Formula; Symmetry; System; Theory; Remark; Surface energy [J m⁻²]
ordered Ba0.8Sr0.2Au(110) surface; P4/mmm, #123; 11.0 Å film; vdW-DF3-opt2; doubtful: it includes the strain energy of another functional's geometry; 0.59
In3Sn(100) surface; I4/mmm, #139; 4.7 Å film; HSE06; doubtful: it includes the strain energy of another functional's geometry; 0.45
TiNi2CuAl2; Amm2; (010) surface, 4.2 Å film; PBEsol; -; 1.73
W7Ag(010) surface; Cmmm, #65; 8.9 Å film; HSE06; doubtful: it includes the strain energy of another functional's geometry; 3.20
PtAu(100) surface; Cmmm, #65; 5.6 Å film; HSEsol; doubtful: it includes the strain energy of another functional's geometry; 2.06
Nb2TiC3; C2/m; (010) surface, 14.0 Å film; r2SCAN+D3(BJ); -; 3.91
TaNiGe(100) surface; Pnma, #62; 9.3 Å film; LDA; doubtful: it includes the strain energy of another functional's geometry; 3.25
Sc3Ir2Cu(110) surface; P4/mmm, #123; 6.7 Å film; r²SCAN; -; 1.69
K2CaBr4(100) surface; C2/m, #12; 12.2 Å film; GAM; doubtful: it includes the strain energy of another functional's geometry; 0.15
TaV5W6(001) surface; Immm, #71; 6.5 Å film; r²SCAN; -; 3.29
CaC4O4(110) surface; I41/amd, #141; 4.9 Å film; r²SCAN; -; 0.42
AuCoS2(010) surface; P2/c, #13; 16.6 Å film; PBEsol+U; doubtful: it includes the strain energy of another functional's geometry; 0.71
TiAu4; I4/m; (101) surface, 16.9 Å film; HSE06; doubtful: it includes the strain energy of another functional's geometry; 1.56
HgZn4STe4(11-20) surface; R3m, #160; 6.4 Å film; HSE06; -; 0.20
RbAgGaF6(100) surface; C2, #5; 8.6 Å film; LDA; doubtful: it includes the strain energy of another functional's geometry; 0.41
Zr4CoPt(100) surface; I422, #97; 9.7 Å film; SOGGA; doubtful: it includes the strain energy of another functional's geometry; 2.15
beta-RbCrCl3(100) surface; -; 12.0 Å film; r2SCAN+rVV10; not the ground state; 0.21
TiCoAl(110) surface; Cmcm, #63; 10.9 Å film; MACE-MPA-0 (machine-learned potential); -; 2.25
MgHfPtZn(110) surface; F-43m, #216; 9.1 Å film; SCAN+rVV10; doubtful: it includes the strain energy of another functional's geometry; 1.81
Zr2Nb2CN3(11-20) surface; R3m, #160; 4.8 Å film; r²SCAN; -; 2.81
BaIrNiAs2(100) surface; I-4m2, #119; 10.0 Å film; MACE-MPA-0 (machine-learned potential); -; 0.69
InGaAlP3(010) surface; Cc, #9; 5.9 Å film; r²SCAN; -; 0.97
Ta2NbO6(001) surface; P42/mnm, #136; 13.0 Å film; r²SCAN; -; 1.91
CdSe(001) surface; P42/mnm, #136; 10.8 Å film; HSE06; -; 0.33